Computed values

[CCSD(T) with measured sublimation enthalpies] reaction Ru(EtCp)2(g) + 37/3 O3(g) → Ru(s) + 14 CO2(g) + 9 H2O(g): ΔH_rxn(298 K) = -99.55 eV
[ωB97M(2) with measured sublimation enthalpies] reaction Mo(PhEt)2(g) + 32 N2O(g) → Mo(s) + 16 CO2(g) + 10 H2(g) + 32 N2(g), PhEt: ethylbenzene (remark: the same calculation in ωB97M-V missed its lab check): ΔH_rxn(298 K) = -94.04 eV